First-principles data

Sr<sub>8</sub>CaCu<sub>4</sub>Re<sub>3</sub>O<sub>24</sub> (Pm-3m, no. 221) by r2SCAN → magnetisation 0.023 T
MgNb<sub>2</sub>Pd<sub>9</sub> (P4/mmm, no. 123) by r2SCAN → resistivity times mean free path along worst axis 101 ×10⁻¹⁶ Ω m²
MnNbVSe<sub>4</sub> (Cm, no. 8) by r2SCAN → elastic constant (C46) 1.4 GPa
C<sub>9</sub>H<sub>12</sub>O<sub>3</sub> (P-1, no. 2) by r2SCAN+rVV10 shifted to the HSE06 gap → onset of direct absorption at 1 per μm 5.46 eV, computed onset above band gap 0.31 eV, onset of direct absorption at 10 per μm 6.22 eV, direct absorption at 589 nm 0.00 per μm, efficiency of an ideal solar cell 0.5 μm thick by direct absorption 0.0 %
Ca<sub>3</sub>In<sub>2</sub>As<sub>4</sub> (Pnnm, no. 58) by r2SCAN+rVV10 shifted to the HSE06 gap → refractive index at 589 nm (along a) 3.55, refractive index at 589 nm (along b) 3.86, refractive index at 589 nm (along c) 3.71
rhombohedral CuTi<sub>2</sub>S<sub>4</sub> by r2SCAN → unscreened plasma energy of free electrons 1.36 eV, least unscreened plasma energy over polarisations 1.22 eV, lowest plasmon 21.42 eV, sunlight absorbed by an opaque piece 62 %, daylight through a 10 nm film 37 %, width of hyperbolic range 0.00 eV
K<sub>2</sub>Cu<sub>2</sub>NpS<sub>4</sub> (C2/m, no. 12) by r2SCAN → hole mass (along b) 0.44 m_e, hole mass (along a) 2.5 m_e
CaLa2Cu2 (P4/mbm) by r2SCAN → colour CIELAB (L*) 80, colour CIELAB (a*) -1, colour CIELAB (b*) 10, colour CIELAB (C*) 10
KDyP4O12 (C2/c) by r2SCAN → distance to the next valence band 0.01 eV
SrEuNbVO<sub>6</sub> (P1, no. 1) by r2SCAN+U → volume 12.4 Å³ per atom
CaAuIn5 (P4/mmm) by r2SCAN → mean Bader basin volume (Ca) 14.4 Å³, mean Bader basin volume (Au) 26.2 Å³, mean Bader basin volume (In) 26.7 Å³
SrPtAuBi<sub>2</sub> (P2<sub>1</sub>/m, no. 11) by r2SCAN+rVV10 → states at Fermi level with spin-orbit coupling 0.31 per eV per atom